1. WSiC2 (R3m), Ga substituting for Si, 25% Ga: LDA electronic density of states near the Fermi level (within about 0.4 eV) 0.336 states/eV per atom
2. CuAuSb$_2$ (P$\bar{3}$m1): PBE (remark: doubtful: the k-mesh, or the interpolation on it, may be too coarse) electronic density of states near the Fermi level (within about 0.4 eV) 0.388 states/eV per atom
3. SnSi$_2$Ge$_3$ (P3m1), substitutional Bi impurity at the Ge site (site 1 of 3), 1-in-12 replacement: LDA electronic density of states near the Fermi level (within about 0.4 eV) 0.152 states/eV per atom
4. MoTa$_2$N$_3$ (R32): RPBE electronic density of states near the Fermi level (within about 0.4 eV) 0.359 states/eV per atom, alloy formation enthalpy from the P$\bar{6}$m2 parent compounds MoN and TaN -3.037 meV per atom
5. Ga$_2$MgP$_2$ (P6$_3$/mmc): rSCAN electronic density of states near the Fermi level (within about 0.4 eV) 0.051 states/eV per atom
6. Ti$_4$Ge$_2$Ni$_3$Si$_3$ (C2): BLYP electronic density of states near the Fermi level (within about 0.4 eV) 0.776 states/eV per atom
7. NiTi$_2$HfSi$_4$ (Pm), substitutional Mn impurity at the Ti site (8-fold site), with 12.5% manganese: vdW-DF-cx electronic density of states near the Fermi level (within about 0.4 eV) 0.562 states/eV per atom, spin polarization near the Fermi level 0.02 %, total spin magnetic moment of the cell 1.66 μ_B, largest local magnetic moment (spin contribution) 2.038 μ_B
8. PtBaSi$_3$ (I4mm), substitutional Ir impurity at the Pt site, 1-in-5 replacement: PBEsol electronic density of states near the Fermi level (within about 0.4 eV) 0.318 states/eV per atom
9. NbWSe4 (P-3m1), As substituting for Se (site 4 of 4), 1 in 24: PBE electronic density of states near the Fermi level (within about 0.4 eV) 0.416 states/eV per atom
10. ordered HfSe$_{1.2}$Te$_{0.8}$ (P3m1): r²SCAN+rVV10 electronic density of states near the Fermi level (within about 0.4 eV) 0.166 states/eV per atom
11. CoFeMo$_4$B$_4$ (P4/m): LAK electronic density of states near the Fermi level (within about 0.4 eV) 0.487 states/eV per atom, spin polarization near the Fermi level 3.33 %, largest local magnetic moment (spin contribution) 2.621 μ_B
12. B1 indium nitride, substitutional C impurity at the N site, 1-in-16 replacement: PBEsol electronic density of states near the Fermi level (within about 0.4 eV) 0.163 states/eV per atom
13. Sr3Ca5 (I4/mmm): LDA electronic density of states near the Fermi level (within about 0.4 eV) 1.122 states/eV per atom, maximum zone-centre vibrational frequency of the computational cell 163.9 cm^-1, ΔH$_{mix}$ from the Fm$\bar{3}$m end members Sr and Ca 12.02 meV per atom
14. HfNbTi₂O₈ (Pmmm), V_O⁰ defect (next to 2 Nb and 1 Ti), 36-atom supercell: PBEsol electronic density of states near the Fermi level (within about 0.4 eV) 0.334 states/eV per atom
15. CePd2Si2 (I4/mmm), under -1.6% of biaxial strain in the (001) plane: RPBE electronic density of states near the Fermi level (within about 0.4 eV) 1.571 states/eV per atom
16. MoTiSSe$_3$ (P3m1), neutral vacancy on the S sublattice, 24 atoms per supercell: LDA electronic density of states near the Fermi level (within about 0.4 eV) 0.403 states/eV per atom